First-principles data

Within HISS, a sulfur–lithium defect pair (S_O–Li_i) in quartz (silicon dioxide) [P3_221, no. 154] (net magnetization 0 μB (q = +1), 1 μB (q = 0)) (remark: one charge is never the lowest (negative U); the pair isn't bound at some charges; one vibration describes it poorly; from an extrapolated curve; such values missed their lab check) is found to have a Huang–Rhys factor on the q = 0 potential energy surface, starting from the q = +1 structure of 95.